Calculated properties

Formula	Space group	Case	Functional	Remark	Result
Ta5N6	P63/mcm	neutral Ta vacancy, site 4d at 1/3 2/3 0, Ta-rich	DFT (r2SCAN)	-	formation energy without structural relaxation 2.25 eV; change in net magnetisation 0.0 Bohr magnetons
Ca2MnGaO5	Ima2	neutral O vacancy, site 8c at 0.01 0.75 0.24, O-rich	r2SCAN+U	-	formation energy without structural relaxation 4.64 eV; change in net magnetisation 2 Bohr magnetons
CrB-type ScGa	-	neutral scandium vacancy, Sc-rich regime	DFT (r2SCAN)	-	formation energy without structural relaxation 3.37 eV; change in net magnetisation -1.6 Bohr magnetons
tetragonal MoB	-	neutral boron vacancy, B-rich regime	DFT (r2SCAN)	-	formation energy without structural relaxation 1.14 eV; change in net magnetisation 0.0 Bohr magnetons
cubic Sc4Rh7Ge6	Im-3m, cubic	neutral rhodium vacancy, lattice site 12d, (x, y, z) = (0.25, 0, 0.5), μ_Rh at the Rh-rich limit	DFT (r2SCAN)	-	formation energy without structural relaxation 2.28 eV; change in net magnetisation 0.0 Bohr magnetons
Cu3Au-type TiPt3	-	neutral platinum vacancy, Pt-rich regime	DFT (r2SCAN)	-	formation energy without structural relaxation 2.15 eV; change in net magnetisation 0.0 Bohr magnetons
cubic Sn6SiO8	F-43m, cubic	neutral silicon vacancy, Si-rich regime	DFT (r2SCAN)	Another defect let the crystal relax to a form that is 7 meV per atom lower, so the crystal is unstable at 0 K, and these numbers are for the undistorted form	formation energy without structural relaxation 14.55 eV; change in net magnetisation 4 Bohr magnetons
tetragonal Ti2Ag	I4/mmm, tetragonal	neutral silver vacancy, Ag-rich regime	DFT (r2SCAN)	-	formation energy without structural relaxation 1.50 eV; change in net magnetisation 0.0 Bohr magnetons
orthorhombic YRuO3	Pnma, orthorhombic	neutral yttrium vacancy, Y-rich regime	DFT (r2SCAN)	-	formation energy without structural relaxation 9.48 eV; change in net magnetisation 1 Bohr magnetons
orthorhombic BaAg5In	Pnma, orthorhombic	neutral barium vacancy, Ba-rich regime	DFT (r2SCAN)	-	formation energy without structural relaxation 3.17 eV; change in net magnetisation 0.0 Bohr magnetons
orthorhombic CaLu2O4	Pnma, orthorhombic	neutral oxygen vacancy, O-rich growth conditions, 4c site at fractional coordinates (0.37, 0.25, 0.52)	DFT (r2SCAN)	-	formation energy without structural relaxation 7.10 eV; change in net magnetisation 0.0 Bohr magnetons
monoclinic Zn2Ge3O8	C2/m, monoclinic	neutral zinc vacancy, Zn-rich regime	DFT (r2SCAN)	-	formation energy without structural relaxation 7.43 eV